Simulation summary

With HSE06, we obtain for V_O defect in a stack of a-HfO$_{2}$ sandwiched between TiN(111) electrodes, with added O at an areal density of 5.2 nm⁻² (5.5 Å from the electrode's outer plane at interface 1, in the amorphous HfO2, at a site bonded to 4 Hf, 8.6×10¹³ per cm²) (remark: one site in one model; includes a wider rearrangement of the stack; includes a false magnetism of the electrode; far spins add noise; not checked against measurements) a defect formation energy at the electrode Fermi level, referenced to O$_{2}$ molecules of 5.09 eV, an O scavenging energy, site to electrode interstitial (negative if favorable) of 6.09 eV, an O scavenging energy, site to pre-existing electrode N vacancy (negative if favorable) of 0.69 eV and an O transfer energy from this site to the nearer interface (negative = favourable) of -0.45 eV. With HSE06, we obtain for F replacing O in the Ti$_{3}$AlC(001) / a-HfO$_{2}$ / Ti$_{3}$AlC(001) stack (1.8 Å from the electrode's outer plane at interface 1, at a site bonded to 1 Al + 2 Hf, 7.2×10¹³ per cm²) (remark: one site in one model; includes a wider rearrangement of the stack; run without spin; not checked against measurements) a formation energy at the metal gate Fermi level, chemical potentials from F$_{2}$ and O$_{2}$ molecules of 0.68 eV. With r²SCAN, we obtain for La-substituted Si site in an a-SiO$_{2}$ stack with Ru(0001) electrodes on both sides and 1.1 more O per square nanometre (4.5 Å from the electrode's outer plane at interface 1, in the amorphous SiO2, at a site bonded to 4 O, 10.5×10¹³ per cm²) (remark: one site in one model; the defect moves or rebonds away from this site; includes another atom's leaving its site; includes a wider rearrangement of the stack; a lone defect's would differ; not checked against measurements) a formation energy at the electrode's Fermi level (against double hcp La and Si) of -2.17 eV. Calculations on V_O defect in a stack of a-Al$_{2}$O$_{3}$ sandwiched between TiN(001) electrodes, with added O at an areal density of 5.2 nm⁻² (2.1 Å from the electrode's outer plane at interface 2, at a site bonded to 1 Al + 1 Ti, 8.6×10¹³ per cm²) with r²SCAN (remark: one site in one model; not checked against measurements) yield a defect formation energy at the electrode Fermi level, referenced to O$_{2}$ molecules of 5.15 eV, an O scavenging energy, site to electrode interstitial (negative if favorable) of 6.65 eV and an O scavenging energy, site to pre-existing electrode N vacancy (negative if favorable) of 0.29 eV. Calculations on H_i in an W(110)/a-Al$_{2}$O$_{3}$/W(110) stack (8.7 Å from the electrode's outer plane at interface 1, in the amorphous Al2O3, 8.8×10¹³ per cm²) with LAK (remark: one site in one model; a lone defect's would differ; only one void was searched; not checked against measurements) yield a defect formation energy at the electrode Fermi level, referenced to H$_{2}$ molecules of 1.43 eV. With r²SCAN, we obtain for N on O's site in a stack of amorphous Al2O3 between Mo(110) electrodes with 6.2 more O per nm² (5.2 Å from the electrode's outer plane at interface 1, in the amorphous Al2O3, at a site bonded to 3 Al, 8.9×10¹³ per cm²) (remark: one site in one model; not checked against measurements) a formation energy at the metal gate Fermi level, chemical potentials from N$_{2}$ and O$_{2}$ molecules of 3.93 eV. With LAK, we obtain for N substituting for O in a stack of orthorhombic Hf$_{0.5}$Zr$_{0.5}$O$_{2}$ sandwiched between TiN(111) electrodes (8.8 Å from the electrode's outer plane at interface 2, in the orthorhombic Hf0.5Zr0.5O2, at a site bonded to 2 Hf + 1 Zr, 6.3×10¹³ per cm²) (remark: one site in one model; far spins add noise; not checked against measurements) a formation energy at the metal gate Fermi level, chemical potentials from N$_{2}$ and O$_{2}$ molecules of 2.85 eV. With PBEsol, we obtain for O interstitial in a Pt(111)/monoclinic HfO$_{2}$(010)/Pt(111) stack (2.9 Å inside the electrode from interface 1, 9.4×10¹³ per cm²) (remark: one site in one model; not checked against measurements) a defect formation energy at the electrode Fermi level, referenced to O$_{2}$ molecules of 1.09 eV. With LAK, we obtain for oxygen interstitial in a TiN(001)/amorphous SiO$_{2}$/TiN(001) sandwich with 1.7 additional oxygen atoms per nm² (2.2 Å inside the electrode from interface 1, 8.6×10¹³ per cm²) (remark: one site in one model; the defect moves or rebonds away from this site; not checked against measurements) a defect formation energy at the electrode Fermi level, referenced to O$_{2}$ molecules of -2.19 eV. With r²SCAN, we obtain for oxygen interstitial in a TaN(001)/amorphous HfO$_{2}$/TaN(001) sandwich with 4.8 additional oxygen atoms per nm² (2.2 Å from the electrode's outer plane at interface 1, 8.0×10¹³ per cm²) (remark: one site in one model; not checked against measurements) a defect formation energy at the electrode Fermi level, referenced to O$_{2}$ molecules of -3.46 eV. With PBEsol, we obtain for O replacing N in the TiN(001) / a-Ta$_{2}$O$_{5}$ / TiN(001) stack (in the electrode's outer plane at interface 1, at a site bonded to 1 Ta + 5 Ti, 8.6×10¹³ per cm²) (remark: one site in one model; not checked against measurements) a formation energy at the metal gate Fermi level, chemical potentials from O$_{2}$ and N$_{2}$ molecules of -1.66 eV. Calculations on N on O's site in a stack of monoclinic HfO2(010) between W(110) electrodes with 5.6 more O per nm² (9.0 Å from the electrode's outer plane at interface 1, in the monoclinic HfO2, at a site bonded to 3 Hf, 9.4×10¹³ per cm²) with LAK (remark: one site in one model; the defect moves or rebonds away from this site; includes a wider rearrangement of the stack; not checked against measurements) yield a formation energy at the metal gate Fermi level, chemical potentials from N$_{2}$ and O$_{2}$ molecules of 3.80 eV. With HSE06, we obtain for V_O defect in a stack of a-SiO$_{2}$ sandwiched between TaN(001) electrodes, with added O at an areal density of 4.0 nm⁻² (3.9 Å from the electrode's outer plane at interface 1, in the amorphous SiO2, at a site bonded to 2 Si, 8.0×10¹³ per cm²) (remark: one site in one model; not checked against measurements) a defect formation energy at the electrode Fermi level, referenced to O$_{2}$ molecules of 5.22 eV and an O transfer energy from this site to the nearer interface (negative = favourable) of 1.85 eV. With PBEsol, we obtain for interstitial O in a stack of amorphous SiO2 between Mo(110) electrodes with 1.8 more O per nm² (3.3 Å inside the electrode from interface 1, 8.9×10¹³ per cm²) (remark: one site in one model; includes a wider rearrangement of the stack; not checked against measurements) a defect formation energy at the electrode Fermi level, referenced to O$_{2}$ molecules of -0.93 eV. Calculations on V_O in an amorphous-Al$_{2}$O$_{3}$ stack between TaN(001) electrodes (1.9 Å from the electrode's outer plane at interface 1, at a site bonded to 2 Al + 1 Ta, 8.0×10¹³ per cm²) with LAK (remark: one site in one model; includes a wider rearrangement of the stack; not checked against measurements) yield a defect formation energy at the electrode Fermi level, referenced to O$_{2}$ molecules of 5.97 eV and an O transfer energy from this site to the nearer interface (negative = favourable) of 0.57 eV. Calculations on Mo on Hf's site in a stack of monoclinic HfO2(010) between Mo(110) electrodes (2.2 Å from the electrode's outer plane at interface 1, at a site bonded to 1 Mo + 5 O, 9.4×10¹³ per cm²) with PBEsol (remark: one site in one model; includes a wider rearrangement of the stack; not checked against measurements) yield a formation energy at the electrode's Fermi level (against bcc Mo and hcp Hf) of 3.56 eV. Calculations on the Si_Hf defect in an MIM stack of orthorhombic Hf$_{0.5}$Zr$_{0.5}$O$_{2}$ between W(001) electrodes (1.0 Å from the electrode's outer plane at interface 1, at a site bonded to 6 O, 7.5×10¹³ per cm²) with HSE06 (remark: one site in one model; the defect moves or rebonds away from this site; includes a wider rearrangement of the stack; a hybrid's energy for a metal is a doubtful reference; not checked against measurements) yield an E$_{form}$ at the electrode E$_{F}$ (vs. Si and hcp Hf) of 1.67 eV. Calculations on a Ti vacancy in a stack of monoclinic ZrO2(010) between TiN(001) electrodes with 5.5 more O per nm² (4.3 Å inside the electrode from interface 1, at a site bonded to 6 N, 9.2×10¹³ per cm²) with PBEsol (remark: one site in one model; not checked against measurements) yield a formation energy at the electrode's Fermi level (against hcp Ti) of 3.95 eV. With HSE06, we obtain for vacant O site in a stack of non-crystalline ZrO$_{2}$ between Pt(111) contacts (2.1 Å from the electrode's outer plane at interface 2, at a site bonded to 1 Pt + 3 Zr, 9.9×10¹³ per cm²) (remark: one site in one model; includes a wider rearrangement of the stack; run without spin; not checked against measurements) a defect formation energy at the electrode Fermi level, referenced to O$_{2}$ molecules of 2.23 eV, an O scavenging energy, site to electrode interstitial (negative if favorable) of 3.12 eV and an O transfer energy from this site to the nearer interface (negative = favourable) of 1.06 eV.